Crystal & Space group & Case & Functional & Result \\
\hline
epsilon-VO(PO4) & Cc & Pb on P's site & r2SCAN, against HSE06's band edges & donor level below the CBM 2.04 eV; acceptor ionisation energy (EA − EV) 1.27 eV; depth of the defect's deepest level from the nearer band edge 1.27 eV \\
RaF2 (radium fluoride) & No. 225 & (3 3 1) face & r2SCAN & E_surf 0.41 J m-2 \\
Ba2TiO4 (barium orthotitanate) & No. 139 & - & RPA on RPBE's orbitals, for r2SCAN+rVV10's lowest face & RPA surface energy 0.50 J m-2 \\
Re7Fe3 intermetallic & No. 4 & - & r2SCAN & atomic volume 13.7 Å³ per atom \\
HfVMo intermetallic & No. 74 & - & r2SCAN & calculated density 10.62 g cm⁻³; ΔE vs. competing phases -15 meV/atom; atomization energy per atom 5.70 eV per atom; Fermi-level density of states 1.11 per eV per atom \\
lanthanum manganese nitride La2MnN3 & No. 1 & - & r2SCAN & B0 126 GPa \\
La4PtCu3 & Pm & - & r2SCAN & atomic volume 25.0 Å³ per atom \\
cesium silver neodymium bromide Cs2AgNdBr6 & No. 225 & - & r2SCAN, harmonic & lowest Γ-point optical phonon frequency (r2SCAN, negative if imaginary) -19 1/cm; frequency of the top phonon branch at Γ at the r2SCAN level, ignoring LO-TO splitting 184 1/cm; lowest phonon frequency at cell-doubling wave vectors from r2SCAN (negative values denote imaginary modes) -17 1/cm; r²SCAN minimum phonon frequency (negative if imaginary, otherwise set to 0) -19 1/cm; maximum phonon frequency (r2SCAN) 203 1/cm; r2SCAN octahedral tilt mode frequency (negative if imaginary) -19 1/cm \\
Ti3Re2Cu intermetallic & No. 123 & - & r2SCAN & net magnetization 0.00 μB/atom \\
ruthenium germanide RuGe63 & No. 215 & - & r2SCAN & atomic volume 22.8 Å³ per atom \\
SrAl2O4 & P21 & neutral O vacancy & HSE06 & change in net magnetic moment per vacancy 0.00 μB \\
indium aluminum nitride InAlN2 & No. 26 & - & r2SCAN & electron density-of-states effective mass 0.20 m_0; hole density-of-states effective mass 1.99 m_0; smallest vertical gap to the next band up among states near the conduction band edge 2.48 eV; effective electron mass mn* in the direction of lowest mass 0.21 m_0; electron effective mass in the heaviest direction 0.22 m_0; magnitude of the exchange splitting of the conduction band edge 0.00 eV \\